Calculated properties

When one impact of a neutral 50 eV Ar atom on chlorinated m-HfO2(-111) with 2.3 on-top Cl and 6.9 bridge-site Cl per nm² (normally incident, aimed 0.48 Å from Cl at height 1.1 Å and 1.72 Å from Hf at depth 0.6 Å, substrate temperature 0 K, depths relative to the highest substrate atom, negative above it) is calculated with r2SCAN molecular dynamics (remark: one trajectory, not a mean), the projectile KE after 0.8 fs is 50.03 eV, the projectile KE after 5 fs is 49.95 eV, the projectile KE after 9.2 fs is 48.92 eV, the projectile KE after 13.5 fs is 42.34 eV, the projectile KE after 18.6 fs is 20.17 eV and the projectile KE after 27.7 fs is 6.96 eV.
When one impact of a neutral 50 eV Ar atom on initially clean buckled-dimer Si(100)-p(2×2) with 13.5 F atoms added per nm² (incident along the normal, on a line that passes 1.99 Å from F 0.9 Å above the top and 1.23 Å from F 0.2 Å below the top, slab at 0 K, depths below the host's highest atom, negative above it) is calculated with r2SCAN molecular dynamics (remark: one trajectory, not a mean), the projectile KE after 22.5 fs is 35.96 eV, the projectile KE after 27.5 fs is 32.84 eV, the projectile KE after 83.5 fs is 4.54 eV, the projectile KE after 226.3 fs is 1.57 eV, the projectile KE after 445.3 fs is 0.19 eV and the projectile KE after 697.3 fs is 0.32 eV.